First-principles data

Bi2AlS4I (C2/m), ε_biax = +2% in the (001) plane | DFT (LDA) | elastic strain energy: 4.940 meV per atom | average in-plane stress (σxx + σyy)/2 (tensile > 0): 1.694 GPa
Ti7Bi (I4/mmm), +3% biaxial strain in the (110) plane, other dimensions held | DFT-PBEsol | elastic strain energy: 25.01 meV per atom | average in-plane stress (σxx + σyy)/2 (tensile > 0): 7.222 GPa
Sc2IrAgAl4 (Amm2), -0.5% biaxial strain in the (010) plane | MACE-MPA-0 (machine-learned potential) | elastic strain energy: 0.456 meV per atom | average in-plane stress (σxx + σyy)/2 (tensile > 0): -0.834 GPa
2H-MoTe2, sheared by +6.75% between the [1-100] and [0001] axes | rVV10 | elastic strain energy: 5.234 meV per atom | shearing stress: 0.699 GPa
delafossite PdCoO2, under uniaxial strain of -2% in the [0001] direction | MACE-MPA-0 (machine-learned potential) | elastic strain energy: 3.696 meV per atom | uniaxial tensile stress (negative in compression): -5.474 GPa
Mo3Co2NiSi3 (P3m1), under uniaxial strain of -2% in the [1-100] direction | PET-OMat-S (machine-learned potential) | elastic strain energy: 1.534 meV per atom | uniaxial tensile stress (negative in compression): -1.758 GPa
AlGa2N3 (Cmc21), under uniaxial strain of -3% in the [001] direction | PET-OMAD-S (machine-learned potential) | elastic strain energy: 10.31 meV per atom | uniaxial tensile stress (negative in compression): -9.709 GPa
Pd8TeSe (C2), -1% biaxial strain in the (001) plane | PET-MAD-S 1.6 (machine-learned potential) | elastic strain energy: 1.084 meV per atom | average in-plane stress (σxx + σyy)/2 (tensile > 0): -1.111 GPa
Ga2BPAs2 (Imm2), ε_biax = +3% in the (001) plane | DFT (LDA) | elastic strain energy: 16.04 meV per atom | average in-plane stress (σxx + σyy)/2 (tensile > 0): 4.500 GPa
In3AlAs2Sb2 (P-4m2), +3.6% uniaxial strain along [100] | DFT-r2SCAN | elastic strain energy: 8.436 meV per atom | uniaxial tensile stress (negative in compression): 2.476 GPa
CdHg3Te4 (Pmn21), ε_biax = -1.5% in the (001) plane | DFT-PBEsol | elastic strain energy: 3.839 meV per atom | average in-plane stress (σxx + σyy)/2 (tensile > 0): -1.161 GPa
Sr5CaO6 (C2/m), ε_biax = -1% in the (010) plane | DFT-PBEsol | elastic strain energy: 2.227 meV per atom | average in-plane stress (σxx + σyy)/2 (tensile > 0): -2.035 GPa
CoIn6 (P4/mmm), +2% uniaxial strain along [100] | PET-OMat-S (machine-learned potential) | elastic strain energy: 0.940 meV per atom | uniaxial tensile stress (negative in compression): 0.623 GPa
Ba2UMnS6 (Fm-3m), under uniaxial strain of +1.5% in the [110] direction | SevenNet-0 (machine-learned potential) | elastic strain energy: 0.986 meV per atom | uniaxial tensile stress (negative in compression): 0.844 GPa
Hf3NbC2Si2 (P3m1), +1.5% uniaxial strain along [1-100] | PET-OMat-S (machine-learned potential) | elastic strain energy: 2.249 meV per atom | uniaxial tensile stress (negative in compression): 3.117 GPa
D022 Pd3In, ε_biax = -2% in the (001) plane | PET-OMat-S (machine-learned potential) | elastic strain energy: 4.155 meV per atom | average in-plane stress (σxx + σyy)/2 (tensile > 0): -2.170 GPa
SnCd3STe3 (P3m1), ε_biax = -0.8% in the (11-20) plane | DFT-PBEsol | elastic strain energy: 0.649 meV per atom | average in-plane stress (σxx + σyy)/2 (tensile > 0): -0.340 GPa
Ag3Ru4 (R-3m), ε_biax = +1% in the (0001) plane | PET-MAD-S 1.6 (machine-learned potential) | elastic strain energy: 4.389 meV per atom | average in-plane stress (σxx + σyy)/2 (tensile > 0): 4.534 GPa
KCN5O2 (Cc), ε_biax = -1.5% in the (001) plane, all other strains zero | DFT-r2SCAN | elastic strain energy: 1.595 meV per atom | average in-plane stress (σxx + σyy)/2 (tensile > 0): -0.749 GPa
wurtzite CdS, sheared by +4.5% between the [0001] and [11-20] axes | Stillinger-Weber (force field) | elastic strain energy: 6.119 meV per atom | shearing stress: 1.766 GPa
Ag5PO4F2 (Amm2), ε = +3% along [100], all other strain components zero | DFT-r2SCAN | elastic strain energy: 4.214 meV per atom | uniaxial tensile stress (negative in compression): 3.553 GPa
COTe (R3m), ε = +2% along [11-20], all other strain components zero | optB88-vdW | elastic strain energy: 0.065 meV per atom | uniaxial tensile stress (negative in compression): 0.207 GPa
HfSiO4 (F-43m), under uniaxial strain of +1.2% in the [110] direction | SCAN+rVV10 | elastic strain energy: 0.732 meV per atom | uniaxial tensile stress (negative in compression): 0.807 GPa
Ga5N2P2As (Imm2), -2% uniaxial strain along [010] | MACE-MPA-0 (machine-learned potential) | elastic strain energy: 2.296 meV per atom | uniaxial tensile stress (negative in compression): -2.087 GPa